Within r2SCAN+U, Ra2Cu2AmNbO8 (space group No. 123) is found to have a Bader partial charge averaged over Ra sites of 1.63 e, a Bader partial charge averaged over Cu sites of 1.04 e, a Bader partial charge averaged over Am sites of 2.13 e, a Bader partial charge averaged over Nb sites of 2.85 e and a Bader partial charge averaged over O sites of -1.29 e. Within r2SCAN, Pd2CuSb (space group No. 225) (remark: metallic, and in good metals electrons carry most of the heat) is found to have a ratio of bulk to shear moduli (K/G) of 7.01, a P-wave velocity V_P of 4.01 km s⁻¹, a transverse speed of sound of 1.39 km s⁻¹, a Debye-averaged speed of sound of 1.58 km s⁻¹, a Debye temperature T_D of 188 K and a κ_L,min of 0.60 W/m·K. Ac6PuO12 (space group No. 148) was studied in r2SCAN, where its unsigned on-site spin magnetic moment (Pu, w/ SOC) equals 1.93 Bohr magnetons and its net μ_spin (SOC) equals 1.87 μB per formula unit. CaMgPdGa2 (space group No. 44) was studied in r2SCAN, where its ε_2 at 3 eV excluding the intraband (Drude) term equals 9.2 and its ε_2 at 5 eV excluding the intraband (Drude) term equals 4.5. Within r2SCAN+rVV10, GaCr4Te8 (space group No. 216) is found to have a free-carrier plasma frequency of 1.60 eV, an rms band velocity at the Fermi level of 2.62 ×10⁵ m/s, a ρ·λ of 53.5 ×10⁻¹⁶ Ω m² and a spin polarization of the current of 56 %. Within r2SCAN, Ca4IrGa12 (space group No. 229) is found to have an electronic density of states at the Fermi level N(E_F) of 0.50 per eV per atom. ZrCoAl (space group No. 62) was studied in r2SCAN, where its single-crystal elastic constant C44 equals 87.5 GPa, its single-crystal elastic constant C55 equals 10.1 GPa and its single-crystal elastic constant C66 equals 64.5 GPa. Within r2SCAN+U, Ba3Mn2V4O14F2 (space group No. 12) is found to have a shortest V–O bond length of 1.67 Å, a shortest Mn–O bond length of 2.16 Å, a shortest Mn–F bond length of 2.19 Å, a shortest Ba–O bond length of 2.71 Å and a shortest Ba–F bond length of 2.72 Å. Within r2SCAN, ferroelectric orthorhombic zirconia is found to have a DOS effective mass m_d* of the conduction band of 9.2 m₀, a CB effective density of states at room temperature of 7e+20 cm^-3, a spacing of the two lowest CBs of 0.00 eV, an effective mass (holes) of 2.2 m₀, a hole DOS mass m_dh of 2.7 m₀ and a VB effective density of states at room temperature of 1.1e+20 cm^-3. Nb5WMo6 (space group No. 71) was studied in r2SCAN, where its ε_2 at 3 eV excluding the intraband (Drude) term equals 21 and its ε_2 at 5 eV excluding the intraband (Drude) term equals 21. PtCu4Au3 (space group I4/mmm) was studied in r2SCAN, where its bare conduction-electron plasma energy E_p equals 7.07 eV, its minimum Drude plasma frequency over polarization directions equals 6.94 eV, its localized surface plasmon resonance quality factor −ε_1/ε_2 at 633 nm equals 0.79, its opaque-surface solar absorptance α_sol equals 29 %, its visible transmittance T_vis at a film thickness of 10 nm equals 31 % and its width of the hyperbolic region equals 0.00 eV. Within r2SCAN+rVV10, Y5AgSe8 (space group F-43m) is found to have an average atomic basin volume of silver from Bader analysis of 25.0 Å^3, an average atomic basin volume of yttrium from Bader analysis of 15.9 Å^3 and an average atomic basin volume of selenium from Bader analysis of 37.7 Å^3. La4Sn2O (space group No. 139) was studied in r2SCAN, where its occupation n_5p per Sn atom equals 3.1, its DOS-weighted average of E − E_F over occupied Sn 5p states equals -1.58 eV, its occupation n_2p per O atom equals 4.7 and its DOS-weighted average of E − E_F over occupied O 2p states equals -5.23 eV. Rb2TlBiO4 (space group I-4) was studied in r2SCAN + SOC, where its spin splitting of the valence band equals 0.00 meV, its valence-band linear Rashba/Dresselhaus spin-splitting coefficient equals 0.08 eV Å and its energy separation of the spin-split conduction bands equals 290 meV. Within r2SCAN, Ba3Au3Zn2 (space group Cmcm) is found to have an average atomic basin volume of barium from Bader analysis of 29.4 Å^3, an average atomic basin volume of gold from Bader analysis of 34.8 Å^3 and an average atomic basin volume of zinc from Bader analysis of 22.0 Å^3. Within r2SCAN shifted to the HSE06 gap, RbZn2(BO3)Br2 (space group R32) is found to have a refractive index in the long-wavelength limit of 1.60, an optical permittivity ε_opt of 2.57, a n at 589 nm of 1.62, an optical anisotropy Δn in the long-wavelength limit of 0.045, an optical birefringence at 589 nm of 0.050 and an Abbe number of 43.